Crystal  Symmetry  System  Theory  Remark  Result
orthorhombic AuO2Rb  Cmcm  -  PBE  doubtful: it includes the strain energy of another functional's geometry  E_f -0.80 eV atom⁻¹
Fe2CoNiB2  Fmm2  -  PET-OMat-S (machine-learned potential)  -  E_f -0.26 eV atom⁻¹
trigonal As2Ga6P3Sb  P3m1  Fe substituting for Ga (next to 3 As and 1 P), 16.7% Fe  PBEsol  doubtful: the moment doesn't fit the electron count, so bands are partly filled on this k-mesh  total spin moment per cell 3.108 μ_B; largest local magnetic moment (spin contribution) 2.747 μ_B
cubic SnTe  -  (0 0 1) facet, 6.3 Å film  HSE06  -  ionization potential (IP) 4.05 eV
CdCl2  R-3m  sheet, 3 layers  r2SCAN+D3(BJ)  -  CBM effective mass 0.40 m₀
tetragonal CoFe2Ni  P4/mmm  (1 1 0) facet, 4.0 Å film  r2SCAN  doubtful: the cells may differ in a second way, such as a distortion that only some of them made, so their differences needn't come from the stated change  WF 4.84 eV
trigonal CdMgS2  P3m1  Mn substituting for Cd, 1 in 9  AM05  -  total spin moment per cell 5 μ_B; largest local magnetic moment (spin contribution) 4.506 μ_B
rhombohedral MoTaW6  R-3m  -  r2SCAN  -  a 4.506 Å; c-axis length 22.04 Å
orthorhombic GeNNaO  Pca21  (1 0 0) facet, 11.2 Å film  PBEsol  -  specific surface energy 1.09 J/m^2
tetragonal CaH4Rb2  I4/mmm  (0 0 1) facet, 14.6 Å film  PBEsol  -  ionization potential (IP) 4.02 eV
tetragonal Al2CoNi  P4/mmm  (1 1 0) facet, 6.0 Å film  EAM (force field)  -  specific surface energy 2.45 J/m^2
monoclinic C2HfN3Zr4  Cm  -  PBE  -  a 10.87 Å; lattice constant b 3.275 Å; c-axis length 8.027 Å
trigonal Ni2PdPtSi2  P3m1  (11-20) facet, 7.7 Å film  PBEsol  -  calculated energy band gap 0.00 eV
YScInN3  Imm2  (010) surface, 4.7 Å film  PBE  -  calculated energy band gap 1.34 eV
monoclinic S2Sb4Se3Te  Cm  -  PBE+D3(BJ)  -  E_f -0.27 eV atom⁻¹
S2Se2SnZr  -  neutral antisite S on the Se sublattice in a sheet, 36-atom cell, from the pure elements  PBE  -  formation enthalpy -0.16 eV
trigonal AsGaInP  P3m1  (11-20) facet, 6.2 Å film  PBEsol  -  electron affinity χ 4.39 eV
trigonal Cd2HgS2Se  P3m1  neutral S monovacancy (next to 4 Cd), 24-atom cell  HSE06  -  calculated largest Eg near the Fermi energy 1.110 eV; calculated energy gap between occupied and unoccupied states 1.110 eV
CdSe  -  (10-10) film, about 15 Å thick, with S for the outermost Se  PBE+D3(BJ)  -  calculated energy band gap 1.18 eV
monoclinic BW  C2/c  -  r2SCAN+rVV10  -  DOS within ~0.4 eV of EF 0.287 states/eV per atom
Co  Fm-3m  -  RPBE  doubtful  DOS within ~0.2 eV of EF 2.223 states/eV per atom; average Fermi velocity 3.052 10⁵ m/s
monoclinic Be4CdS3Se2  Cm  neutral O interstitial, 30-atom cell, from the pure elements  r2SCAN  -  formation enthalpy -0.96 eV
Sc3YGaN5  Cmcm  -  PBEsol  doubtful: the cell and its end members may not have kept one structure  mixing enthalpy with respect to I4/mmm Sc3Ga2N5 and I4/mmm Sc3Y2N5 59.96 meV/atom
Ag  -  (111) film, about 10 Å thick, with Au for the outermost Ag  PBE  -  mean nearest-neighbour distance 2.916 Å; separation of the outermost nuclei along the surface normal 7.151 Å; substituent–host NN distance in the slab 2.937 Å
hexagonal Cu10HfSr  P6/mmm  neutral Cu monovacancy (site 1 of 3), 36-atom cell  PBEsol  -  calculated energy gap between occupied and unoccupied states 0.000 eV
hexagonal Ag3Zn  P63/mmc  neutral antisite Zn on the Ag sublattice, 24-atom cell  PBEsol  doubtful  DOS within ~0.4 eV of EF 0.258 states/eV per atom
GeNiPtSi  -  (010) film, about 12 Å thick, with Ru for the outermost Pt  PBE  -  density of states at the Fermi energy 0.482 states/eV per atom
trigonal AlCu2InO4  P-3m1  -  PBE+U+D3(BJ)  -  calculated energy band gap 0.78 eV
δ-TiH2  Fm-3m  (110) surface, 4.6 Å film  AM05  doubtful: it includes the strain energy of another functional's geometry  specific surface energy 1.84 J/m^2
tetragonal CoNiPd6  P4/mmm  -  PBEsol  -  magnetization M 0.54 μB per atom
rhombohedral Ge5SSe2Te2  R3m  (11-20) facet, 8.0 Å film  LAK  -  ionization potential (IP) 4.65 eV
NbVO5  Cc  N substituting for O (site 5 of 5), 1 in 20  r2SCAN  -  calculated energy gap between occupied and unoccupied states 0.988 eV